DFT results

Q: What does DD-PBE0 on HSE06 geometries give for a tin-on-hafnium substitution paired with a lutetium-on-hafnium substitution in monoclinic HfO₂ (charge 0, spin 1/2, about C1 symmetry, nucleus: Lu with 7 O at 2.13 to 2.39 Å, part of the defect, 4.5 Å from the atom with the most spin) (remark: the isotropic part lacks core polarization)?
A: The isotropic hyperfine constant a_iso of lutetium-175 is 47.6 MHz and the anisotropic ¹⁷⁵Lu hyperfine constant b (A∥ = a + 2b) is 14.1 MHz.